Simulation summary

Formula; Case; Method; Remark; I_IR per cell (E ⊥ surface) [km/mol]
α-cristobalite SiO2(101) with a single-silanol density of 4.9 nm⁻²; "band of the bend of CH bonded to two C (the 4th highest in wavenumber of 7 such; 2 modes per cell) at the reacting site after the step O-H* + SiPh(OMe)3 → O-SiPh(OMe)2* + MeOH, cell area 1.6 nm²"; rev-vdW-DF2; "not checked against measurements; the product may have lower forms"; 0.2
fluorinated monoclinic HfO2(-111), with 18.3 F per nm²; "band of the Hf-F stretch of F bonded to three Hf (mixed with the skeletal bend at Hf bonded to five F and four O; skeletal bend at Hf bonded to four F and three O; 5 modes per cell), cell area 1.3 nm²"; r2SCAN+rVV10; "not checked against measurements; less sure, as it couples to atoms that were held"; 9.3
H-terminated Si(110); band of the bend of SiH bonded to Ge and two Si (2 modes per cell) at the reacting site before the step H* + H* → H2(g) (at two bonded surface atoms (Ge-H and Ge-H)), cell area 1.3 nm²; PBEsol; not checked against measurements; 0.7
β-Si3N4(0001) with 6.0 NH2 and 6.0 NH per nm²; "band of the scissor of NH2 bonded to Hf and Si (mixed with the scissor of NH2 bonded to Hf; 4 modes per cell) at the reacting site after the step N-HfCl3* + NH3 → N-HfCl2(NH2)* + HCl (earlier: HfCl4 binds at N-H and loses Cl as HCl), 1.5 nm² cell"; PBEsol; "not checked against measurements; the product may have lower forms"; 33